First-principles data

MACE-MPA-0 (machine-learned potential) gives GeSiN2O (space group Cm) (+2% uniaxial strain along [010]) an atomic volume of 13.3 Å^3/atom.
hybrid DFT (HSE06) predicts that BiSbSeTe2 (space group #160) has a calculated minimum direct band gap of 0.246 eV.
hybrid DFT (HSE06) predicts that Ag4TiSe2S2 (space group P-421m) has a calculated energy band gap of 2.05 eV.
DFT (PBE) gives Zr2TiSe6 (space group #164) an atomic volume of 21.7 Å^3/atom.
DFT (PBEsol) predicts that Li3Al2NiO6 (space group #12) has a largest single-site spin moment (m_max) of 0.699 μB.
PBE+U predicts that Na4Eu2SnP4 (space group #9) has a lattice parameter a of 9.554 Å, a unit-cell parameter b of 16.57 Å, a unit-cell edge length c of 7.322 Å and a lattice parameter β (conventional cell) of 91.60 degrees.
GFN1-xTB (tight binding) predicts that In6P4SbAs (space group #5) (shear strain of +1.8% between the [100] and [010] directions) has a strain-induced change in total energy of 0.621 meV atom⁻¹ and a shear stress τ of 0.411 GPa.
MACE-MPA-0 (machine-learned potential) gives Ti2HfCN2 (space group P3m1) a lowest optical phonon frequency at Γ (imaginary shown as negative) of 122.5 cm⁻¹.
DFT (LDA) predicts that Pb2BiPS6 (space group #12) (remark: doubtful) has a density of states within about 0.2 eV of the Fermi energy of 0.277 states/eV per atom.
DFT (r2SCAN) gives ScInAlN3 (space group #156) ([11-20] axis strained uniaxially by +0.75%) a mean transverse strain ε_trans of -0.180 %.
r²SCAN+rVV10 gives PdPtSi (space group #189) a calculated energy band gap of 0.00 eV.
PBEsol+U predicts that HfMo2TiO8 (space group P2/m) has a net magnetic moment μ of 0.33 μB per atom.